According to SevenNet-l3i5 (machine-learned potential), cubic ordered Mg<sub>0.5</sub>Zn<sub>0.5</sub>Sc (space group Fm-3m, #225) has a lowest optical phonon at the zone centre (negative if imaginary) of 71.74 cm⁻¹. At the SevenNet-l3i5+D3(BJ) (machine-learned potential) level, α-arsenic(III) telluride shows a lowest optical phonon at the zone centre (negative if imaginary) of 35.24 cm⁻¹. At the SevenNet-l3i5 (machine-learned potential) level, rhombohedral Pt<sub>2</sub>Cu<sub>3</sub> (space group R-3m, #166) (under biaxial strain of +1.2% in the (0001) plane) shows a lowest optical phonon at the zone centre (negative if imaginary) of 49.69 cm⁻¹. According to PET-OMat-S (machine-learned potential), AgPt5 (space group C2/m) has a lowest optical phonon at the zone centre (negative if imaginary) of 70.87 cm⁻¹. At the SevenNet-0 (machine-learned potential) level, cubic ZrRuFeSn (space group F-43m, #216) shows a lowest optical phonon at the zone centre (negative if imaginary) of 76.84 cm⁻¹. According to DFT (r2SCAN), cubic RhAsSe (space group P2<sub>1</sub>3, #198) (under biaxial strain of -1.5% in the (111) plane) has a lowest optical phonon at the zone centre (negative if imaginary) of 130.0 cm⁻¹, a mean electronic relative permittivity of 18.48 and a long-wavelength refractive index (mean over directions) of 4.298. According to DFT (LDA), cubic NiCuTe (space group F-43m, #216) has a lowest optical phonon at the zone centre (negative if imaginary) of 130.4 cm⁻¹. At the DFT (r2SCAN) level, rhombohedral AuSiAs (space group R3m, #160) (+1.5% uniaxial strain parallel to [11-20]) shows a lowest optical phonon at the zone centre (negative if imaginary) of 85.01 cm⁻¹, a mean electronic relative permittivity of 11.09 and a long-wavelength refractive index (mean over directions) of 3.331. At the r2SCAN+D4 level, tetragonal CsCl<sub>2</sub> (space group I4/mmm, #139) shows a lowest optical phonon at the zone centre (negative if imaginary) of 22.00 cm⁻¹, a mean electronic relative permittivity of 3.042, a long-wavelength refractive index (mean over directions) of 1.744 and a birefringence (extraordinary less ordinary index) of 0.659. According to DFT (r2SCAN), orthorhombic Nb<sub>8</sub>In (space group Fmmm, #69) has a lowest optical phonon at the zone centre (negative if imaginary) of 81.41 cm⁻¹. According to DFT-PBEsol, tetragonal LaAuGa<sub>6</sub> (space group P4/mmm, #123) (at 15 GPa) has a lowest optical phonon at the zone centre (negative if imaginary) of 43.71 cm⁻¹. At the DFT (r2SCAN) level, hexagonal Zr<sub>2</sub>N<sub>2</sub>Te (space group P6<sub>3</sub>/mmc, #194) (under biaxial strain of -2% in the (0001) plane) shows a lowest optical phonon at the zone centre (negative if imaginary) of 68.13 cm⁻¹.